Ge2N4Si (Pm, monoclinic), +2% (001) biaxial strain / DFT-PBEsol / volume: 12 Å³/atom